At the r2SCAN on HSE06 geometries level, the H$_{i}$–Mg$_{Hf}$ center in ordered Hf$_{0.5}$Zr$_{0.5}$O$_2$ (Pc, monoclinic) (polar orthorhombic phase, Hf and Zr in alternate (001) planes, charge 0, spin 1/2, about C1 symmetry, nucleus: O with 2 Zr at 2.05 to 2.14 Å and 1 Hf at 2.15 Å, 2.78 Å from the atom with the most spin) (remark: this charge is never the stable one) shows a ¹⁷O quadrupole coupling constant of 2.07 MHz and a net unpaired spin inside the atomic Voronoi polyhedron of 0.025 electrons. At the r2SCAN on HSE06 geometries level, Ir$_{Hf}$ in monoclinic HfO$_2$ (charge +2, spin 3/2, about C1 symmetry, nucleus: O with 1 Ir at 1.86 Å and 2 Hf at 2.17 to 2.23 Å, 1.86 Å from the atom with the most spin) (remark: the ground state is unsure) shows a ¹⁷O quadrupole coupling constant of -5.10 MHz and a net unpaired spin inside the atomic Voronoi polyhedron of 0.293 electrons. At the r2SCAN on HSE06 geometries level, the Y$_{Al}$–La$_{Al}$ center in α-Al$_2$O$_3$ (charge -1, spin 1/2, about C1 symmetry, nucleus: O with 3 Al at 1.80 to 2.00 Å and 1 La at 2.43 Å, 3.09 Å from the atom with the most spin) shows a ¹⁷O quadrupole coupling constant of 3.64 MHz and a net unpaired spin inside the atomic Voronoi polyhedron of 0.061 electrons. At the r2SCAN on HSE06 geometries level, the Si$_{Ga}$–Li$_{Ga}$ center in beta-Ga$_2$O$_3$ (charge 0, spin 1/2, on the Ga site with 4 O at a mean 1.84 Å and the Ga site with 4 O at a mean 1.84 Å, about C1 symmetry, nucleus: O with 3 Ga at 1.85 to 1.99 Å, 2.53 Å from the atom with the most spin) shows a ¹⁷O quadrupole coupling constant of 3.22 MHz and a net unpaired spin inside the atomic Voronoi polyhedron of 0.142 electrons.